Computed values

- gaseous SiCpF2, name: (cyclopentadienyl)difluorosilicon: ωB97M-V//ωB97X-D3(BJ) anion energy change on optimisation from the neutral molecule's geometry -0.99 eV